Simulation summary

compound; space group; theory; energy separation between the two highest valence bands [eV]
orthorhombic Sr₅NbN₅; #57; r²SCAN; 0.00
orthorhombic RbBa₂BiO₅; #71; r²SCAN; 0.04